First-principles data

[SevenNet-l3i5 (machine-learned potential)] NiSc [Cmcm] (remark: without LO-TO splitting): ω_max(Γ) = 201 cm^-1
[r2SCAN+D3(BJ)-ATM] As1 Br1 Se1 [P21/m, monoclinic] (remark: without LO-TO splitting): ω_max(Γ) = 260 cm^-1
[MACE-MPA-0 (machine-learned potential)] Ir5 Nb3 [Amm2, orthorhombic] (remark: without LO-TO splitting): ω_max(Γ) = 243 cm^-1
[DFT-r2SCAN] Al1 Ge1 P1 Sr2 [P21/m, monoclinic] (remark: without LO-TO splitting): ω_max(Γ) = 352 cm^-1
[DFT-HSE06] Cu3ZnAl2 [P4/mmm] (remark: without LO-TO splitting): ω_max(Γ) = 313 cm^-1
[DFT-PBEsol] LaTlOSe2 [Aem2] (remark: without LO-TO splitting): ω_max(Γ) = 432 cm^-1
[HISS] B11 TiAu [P4/nmm], +0.8% uniaxial strain along [001] (remark: without LO-TO splitting): ω_max(Γ) = 323 cm^-1
[PET-OMat-S (machine-learned potential)] As2 Ga5 N2 P1 [R3m, rhombohedral] (remark: without LO-TO splitting): ω_max(Γ) = 574 cm^-1
[DFT-PBEsol] Co4 Fe3 Ge1 [P4/mmm, tetragonal], at 4 GPa (remark: without LO-TO splitting): ω_max(Γ) = 314 cm^-1
[DFT-PBEsol] Ca1 F1 H1 O1 [R3m, rhombohedral] (remark: without LO-TO splitting): ω_max(Γ) = 3447 cm^-1
[DFT-PBEsol] Al2 Pt1 Sc6 [P-62m, hexagonal] (remark: without LO-TO splitting): ω_max(Γ) = 263 cm^-1
[r2SCAN+D3(BJ)] Hf1 S4 Sn1 [P3m1, trigonal], +4.5% uniaxial strain along [1-100] (remark: without LO-TO splitting): ω_max(Γ) = 349 cm^-1
[DFT-r2SCAN] Be2Zn3SSe4 [R3m], at 2 GPa (remark: without LO-TO splitting): ω_max(Γ) = 563 cm^-1
[MACE-MPA-0 (machine-learned potential)] TiHfMoSi6 [P2] (remark: without LO-TO splitting): ω_max(Γ) = 380 cm^-1
[rVV10] ReWSe2Te2 [P3m1] (remark: without LO-TO splitting): ω_max(Γ) = 257 cm^-1
[DFT-PBEsol] mercury(II) molybdate (HgMoO4) [C2/c, monoclinic], -1.2% biaxial strain in the (100) plane (remark: without LO-TO splitting): ω_max(Γ) = 907 cm^-1
[DFT-PBEsol] Ba2 O6 Sc1 Zr1 [C2/m, monoclinic], on the lattice of Ba2YZrO6 (remark: without LO-TO splitting): ω_max(Γ) = 670 cm^-1
[DFT-r2SCAN] Ag2 Cl6 Ge1 Sr1 [R3, rhombohedral] (remark: without LO-TO splitting): ω_max(Γ) = 234 cm^-1
[MACE-MPA-0 (machine-learned potential)] Si4 Ti3 Zr1 [Cm, monoclinic], +1% uniaxial strain along [100] (remark: without LO-TO splitting): ω_max(Γ) = 419 cm^-1
[DFT-HSE06] RuSi [Immm] (remark: without LO-TO splitting): ω_max(Γ) = 506 cm^-1
[DFT (LDA)] Al2 Ca1 Ni3 [P6/mmm, hexagonal], at 4 GPa (remark: without LO-TO splitting): ω_max(Γ) = 427 cm^-1
[DFT-PBEsol] Ag1 Mg4 Sc1 [P4/mmm, tetragonal] (remark: without LO-TO splitting): ω_max(Γ) = 249 cm^-1
[DFT-r2SCAN] CoGaSn [F-43m] (remark: without LO-TO splitting): ω_max(Γ) = 209 cm^-1
[DFT-PBEsol] Mn4 Nb1 Pb1 [F-43m, cubic] (remark: without LO-TO splitting): ω_max(Γ) = 321 cm^-1